At the DFT (r2SCAN) level, Hf5C4O in R-3m shows an incompressibility of 233 GPa. At the PET-OMat-S (machine-learned potential) level, Rh5CuGa4 in P4/mmm shows an incompressibility of 179 GPa. According to SevenNet-0 (machine-learned potential), Ag₂Ge₄O₉ in Pca2₁ has an incompressibility of 40 GPa. At the PET-OMat-S (machine-learned potential) level, Au₂Ga₂LuMg₂ in R3̄m shows an incompressibility of 73 GPa. According to MACE-MPA-0 (machine-learned potential), RuV₇ in Im3̄m has an incompressibility of 207 GPa. According to DFT (r2SCAN), CoNiTaTi in F4̄3m (remark: doubtful: the cells may be in different spin or electronic states, so their differences needn't come from the stated change) has an incompressibility of 186 GPa. At the DFT (PBEsol) level, LaPtAs in I41md shows an incompressibility of 118 GPa. According to PET-OMat-S (machine-learned potential), Al3Sc2In2N7 in I4/mmm has an incompressibility of 185 GPa. According to vdW-DF-cx, BrF₂Rb in R3̄m (in the unit cell of CsBrF₂) has an incompressibility of 8 GPa. At the DFT (PBEsol) level, CoCu₅ in P2/m shows an incompressibility of 179 GPa. At the SevenNet-0 (machine-learned potential) level, Mn₂Ni₆Pd in C2/m shows an incompressibility of 154 GPa. According to MACE-MPA-0 (machine-learned potential), Pd₅Sn₂ in P4/mmm has an incompressibility of 123 GPa. According to DFT-LDA, Cl₂KTl in R3̄m has an incompressibility of 28 GPa. At the DFT (r2SCAN) level, Pt8GaGe2 in Immm shows an incompressibility of 207 GPa. At the DFT (PBEsol) level, CoFePd₆ in P4/mmm shows an incompressibility of 201 GPa. According to PET-OMAD-S (machine-learned potential), CZn₄ in Pm3̄m has an incompressibility of 95 GPa.